{"compound": "amorphous In-Ga-Zn oxide (In:Ga:Zn = 1:3:6)", "system": "O atom (bonded to 1 Ga and 3 Zn; 3.89 Å from the defect) at interstitial H (charge -1; as a hydroxyl; nearest metals Zn at 2.4 Å, In at 2.6 Å, Ga at 2.6 Å, Ga at 2.6 Å and Zn at 2.7 Å)", "method": "r²SCAN", "remark": "such values missed their lab check; a learned potential made the glass; metals trap two of the electrons, and in HSE06 such forms are almost never as stable as charge +1", "¹⁷O C_Q [MHz]": -2.44, "asymmetry parameter η of the electric field gradient tensor": 0.75}
{"compound": "gaseous LuF2", "system": "name: lutetium difluoride", "method": "binary-encounter-Bethe (BEB) theory on G0W0 levels//ωB97X-D3(BJ)", "remark": "not checked against measurements", "total electron-impact ionization cross section at 8 eV [Å²]": 0.134, "total electron-impact ionization cross section at 10 eV [Å²]": 0.478, "total electron-impact ionization cross section at 12 eV [Å²]": 0.767, "total electron-impact ionization cross section at 15 eV [Å²]": 1.22, "total electron-impact ionization cross section at 20 eV [Å²]": 2.43, "total electron-impact ionization cross section at 30 eV [Å²]": 4.14}
{"compound": "HfC", "space_group": "Fm-3m", "system": "Si on Hf's site, rich limits set by the pure elements or spontaneous vacancies, ignoring other compounds", "method": "PBEsol on r2SCAN geometries", "remark": "not checked against measurements", "Si impurity formation energy in the Hf-rich limit, referenced to bulk Si [eV]": 4.61, "Si impurity formation energy in the C-rich limit, referenced to bulk Si [eV]": 3.39}
{"compound": "ScBr3 + Si2Cl6 → Sc(SiCl3)Br2 + SiBrCl3 silylation transition state in the gas phase", "system": "on the S = 0 spin surface", "method": "ωB97X-D3(BJ)", "length of the breaking Sc–Br bond [angstrom]": 2.92, "MBO(Sc–Br) for the breaking bond": 0.31, "d(Si–Si) of the breaking bond [angstrom]": 2.87, "MBO(Si–Si) for the bond being broken": 0.35, "forming Sc–Si bond length [angstrom]": 2.73, "Mayer bond order (MBO) of the Sc–Si bond being formed": 0.44}
{"compound": "amorphous In-Zn oxide (In:Zn = 1:3)", "system": "Zn atom (with a share of the trapped electrons; neighbours O at 1.93, 1.95 and 2.08 Å; nearest metal Zn at 2.44 Å; 1.69 Å from the defect) at an O vacancy with one H 3.7 Å away (charge -1; as H on metal; the missing O was bonded to 4 Zn; the metals nearest to the vacant site are Zn at 1.3 Å, Zn at 1.7 Å, Zn at 1.7 Å, Zn at 2.8 Å and In at 3.3 Å)", "method": "HSE06 on r2SCAN geometries", "remark": "such values missed their lab check; a learned potential made the glass; it may ionize in a larger cell; metals trap two of the electrons, and in HSE06 such forms are almost never as stable as charge +1; includes a lasting rearrangement of the glass; the sign means little, as η is near 1", "C_Q(⁶⁷Zn) [MHz]": 25.6, "asymmetry parameter η of the electric field gradient tensor": 0.92}
{"compound": "monoclinic HfO2", "system": "scandium on the hafnium site complexed with titanium on the hafnium site, charge 0, spin 1/2, about C1 symmetry, nucleus: O with 2 Hf at 2.15 to 2.23 Å and 1 Sc at 2.19 Å, with the most spin", "method": "PBEsol on HSE06 geometries", "remark": "a lower, rearranged state exists", "¹⁷O isotropic hyperfine coupling constant [MHz]": -18.8, "anisotropic ¹⁷O hyperfine coupling constant b (A∥ = a + 2b) [MHz]": -71.7, "¹⁷O NQCC [MHz]": -7.59, "Voronoi spin population of the atom [electrons]": 0.489}
{"compound": "extra cobalt atom in a bond-switched, ordinary-density glassy SiO2 model", "system": "q = +1 e, Fermi level in mid-gap, arithmetic mean over the global-minimum sites of the cells", "method": "DD-PBE0 on r2SCAN geometries", "remark": "not checked against measurements; the glass is a bond-switching model", "E_sol vs. isolated Co atom [eV]": -1.91}
{"compound": "O vacancy with added 2 H near the interface of SiO2 on Si(001) (model 3)", "system": "in the amorphous SiO2, 5.6 Å away from interface 1", "method": "HISS", "remark": "one site in one model; a metastable level in HSE06; the passivant doesn't stay bonded at the defect; includes a wider rearrangement of the stack; its rebonding leaves an atom further out short of a bond; the defect moves or rebonds away from this site; the same calculation in HSE06 missed its lab check", "ε(+4/+3) − E_VBM, Si [eV]": 0.70}
{"compound": "Se-site-doped 2H-WSe2 (P63/mmc) with an atomic ratio Sb/(Se + Sb) of 1% (3.2×10²⁰ cm⁻³)", "system": "bulk layered host at its undoped r2SCAN+rVV10 lattice constants, regularly spaced neutral dopants, without spin-orbit effects", "method": "LAK on r2SCAN+rVV10 geometries", "remark": "not checked against measurements", "dopant scattering strength for holes 0.22 eV from the band edge at scattering vector 1.16 Å⁻¹, as rms matrix element times cell volume [eV Å³]": 19}
{"compound": "AlN(10-10), with one OH on each top Al and one H on each top N", "system": "band of the O-H stretch of hydrogen-bonded OH bonded to Al (one mode per cell) at the reacting site after the step O-H* + SiMe3(NMe2) → O-SiMe3* + HNMe2, 0.9 nm² cell", "method": "r2SCAN+rVV10", "remark": "the product may have lower forms", "harmonic frequency [1/cm]": 3690, "harmonic wavenumber ν̃ of the deuterated analogue (D instead of H) [1/cm]": 2687}
{"compound": "zinc blende AlN with B on 4.17% of the cation sites and Gd on 4.17% of the cation sites", "system": "stress-free, one quasi-random Al44B2Gd2N48 cell", "method": "GGA-PBEsol", "remark": "not checked against measurements", "cell parameter a [angstrom]": 4.384}
{"compound": "O vacancy with added N near the amorphous SiO2/amorphous InGaZnO4 interface (model 2)", "system": "in the amorphous InGaZnO4, 0.5 Å away from interface 2", "method": "HSE", "remark": "one site in one model", "net spin moment of the cell at charge +4 [μ_B]": 1, "nearest-neighbor distance of the N atom, to O, charge state +4 [angstrom]": 1.264, "net atomic charge on the N atom from IAO population analysis, charge state +4 [e]": -0.02, "maximum on-site spin moment from Hirshfeld partitioning, on N, charge state +4 [μ_B]": 0.51}
{"compound": "gas-phase formation of MoH2(O)2 and BH2Cl from MoH(O)2Cl and BH3 via ligand exchange", "method": "ωB97X-D3(BJ)", "Mo–Cl interatomic distance for the bond that reacts in the first reactant [angstrom]": 2.24, "first-reactant Mayer bond order for the Mo–Cl bond that undergoes reaction": 1.00, "Hirshfeld atomic charge on molybdenum in reactant 1 [e]": 0.86, "d(B–H) of the reacting bond in the second reactant [angstrom]": 1.20, "Mayer bond index for the B-H bond that reacts in the second reactant": 0.98, "Hirshfeld charge of the boron atom in the second reactant [e]": 0.18}
{"compound": "hexagonal Co", "space_group": "P63/mmc, #194", "system": "step along the [-12-10] direction, of the type produced by an offcut toward (0001), on the (10-11)-oriented surface, monolayer-high step on the unreconstructed (30-34) vicinal surface, 14.5 Å wide terraces with closely spaced top two planes, PBEsol minimum-energy edge termination with 7-fold coordinated Co as its least coordinated atom", "method": "RPBE on rescaled PBEsol geometries", "remark": "such dipoles came out smaller than the few measured ones", "step dipole moment per repeat unit (positive when it reduces the work function) [D]": 0.118}
{"compound": "gaseous C6F6", "system": "name: hexafluorobenzene", "method": "binary-encounter-Bethe (BEB) theory on G0W0 levels//ωB97X-D3(BJ)", "remark": "not checked against measurements", "total electron-impact ionization cross section at 100 eV [Å²]": 16.3, "total electron-impact ionization cross section at 200 eV [Å²]": 14.6, "total electron-impact ionization cross section at 500 eV [Å²]": 9.45, "total electron-impact ionization cross section at 1000 eV [Å²]": 5.98}
{"compound": "elementary step SiH4* → SiH3* + H* on the Si termination of NbSi2(10-12) at 9.1 nm⁻² Cl precoverage", "system": "slab area 1.53 × 10⁻¹⁴ cm² per cell", "method": "RPBE//rev-vdW-DF2", "remark": "the surface itself rearranges; an adsorbed state may be short-lived; the layer has a lower arrangement that the search missed; the layer rearranges into a higher form than its reference, and a lower one may exist; the search may have missed a lower arrangement of the layer; may include a further rebuilding of the surface; the barrier may be far too high, as the top wasn't joined to the reactant; no saddle, as the path falls straight to the products; the reactant is unbound in this method, so this means little", "top of the proposed energy profile, referenced to the adsorbed reactant [eV]": 0.75}
{"compound": "O vacancy near the interface of SiO2 with the polar basal-plane faces of 4H-SiC, model 3", "system": "0.6 Å into the amorphous SiO2 from interface 2, the C face, (000-1), of 4H-SiC against SiO2, total charge 0, reaction: Si-C + H2O → Si-OH + H-C", "method": "HSE", "remark": "one path at one site in one model; the bonds that change differ from those named; may include a change elsewhere in the stack; not checked against measurements", "relative energy of the initial state (zero: separated neutral site and H2O gas molecule) [eV]": -0.09, "apparent activation energy relative to the separated neutral site and gas-phase H2O [eV]": 2.95, "energy change from the isolated neutral site and gaseous H2O to the final state [eV]": -0.17}
{"compound": "monoclinic InGaZnO4", "space_group": "P2/m, #10", "system": "magnesium on the zinc site complexed with tungsten on the indium site, Ga and Zn ordered in rows, charge +1, spin 1, on the In site with 6 O at a mean 2.19 Å, about C1 symmetry, nucleus: In with 6 O at 2.15 to 2.23 Å, 3.32 Å from the atom with the most spin", "method": "PBEsol on HSE06 geometries", "remark": "sensitive to the k-mesh", "e²Qq/h of ¹¹⁵In [MHz]": 143, "Voronoi spin population of the atom [electrons]": 0.029}
{"compound": "a bilayer of ZrSSe (S-Zr-Se from the bottom) on SnSe2 with its upper layer shifted 7/12 of the cell's long diagonal from AbC CbA stacking", "system": "sites lettered from the bottom, anions in capitals, strained to a common lattice, AbC AcB is at 1/3", "method": "r2SCAN+rVV10", "remark": "not checked against measurements", "relative energy ΔE (reference: AbC AcB stacking) [meV per unit cell]": -1.55, "perpendicular distance between facing atomic planes of neighbouring layers [angstrom]": 3.148, "electrostatic potential step Δφ across the slab (vacuum above minus below) [mV]": -122.4}
{"compound": "Cl-adsorbed diamond(100) (θ = 11.9 Cl/nm², clean starting surface: 2×1, symmetric dimers)", "system": "removal of one surface atom as CCl2(g), periodic surface cell, 1.01 nm² in area", "method": "r2SCAN+rVV10", "remark": "not checked against measurements; an upper bound; r2SCAN+rVV10's magnetism here may be an artefact", "E_removal (easiest site found, any ligands from the surface) [eV]": 5.19}
{"compound": "B1 PbSe", "system": "silicon in an interstitial position", "method": "DD-RSH-CAM", "remark": "a lower state may be missing; spin-orbit coupling matters here, and is left out; this method missed its lab check", "(4+/2+) transition level above the valence band [eV]": 0.36, "(4+/2+) transition level below the conduction band [eV]": 0.18}
{"compound": "amorphous Ga-Zn oxide (Ga:Zn = 1:5)", "system": "O atom (of those within 4 Å) whose 1s level changes most at an O vacancy holding one H (charge -1; with two electrons trapped on metals)", "method": "HSE06 on r2SCAN geometries", "remark": "such values missed their lab check; a learned potential made the glass; some sites may ionize in a larger cell; some sites aren't minima in HSE06; most sites are probably less stable than at charge +1", "average of abs(C_Q) for oxygen-17 over the 7 sites where it is bound to 4 Zn [MHz]": 2.03}
{"compound": "CHCCCH_ads on rhodium (100)", "method": "detailed balance with unit sticking on RPBE//rev-vdW-DF2", "remark": "the same calculation in rev-vdW-DF2 missed its lab check on binding energies", "desorption rate constant at 200 °C, log10(k/s⁻¹)": -21.3, "desorption rate constant at 300 °C, log10(k/s⁻¹)": -14.4, "desorption rate constant at 400 °C, log10(k/s⁻¹)": -9.6}
{"compound": "regular Si-Si bond with an added H atom near the SiO2/Si0.75Ge0.25(001) interface, Si0.75Ge0.25 strained to Si", "system": "distance from interface 1 into the Si0.75Ge0.25: 1.5 Å", "method": "HSE", "remark": "one site in one model; the passivant doesn't stay bonded at the defect; the defect moves or rebonds away from this site; not checked against measurements", "binding energy of H relative to a free H atom (positive if bound), charge state 0 before and after binding [eV]": 1.98, "binding energy of H in the p-type limit (E_F at the Si0.75Ge0.25 VBM, free-atom reference, positive if bound) [eV]": 2.03, "hydrogen binding energy referenced to the isolated atom (Fermi energy at the center of the Si0.75Ge0.25 bandgap, positive if favorable) [eV]": 1.98, "E_bind(H) (isolated-atom reference, exothermic positive, E_F = E_CBM of Si0.75Ge0.25) [eV]": 2.12}